## Cu2HgSnSeS3 in Cm, monoclinic
HSE06 hybrid DFT results
calculated bandgap energy: 0.62 eV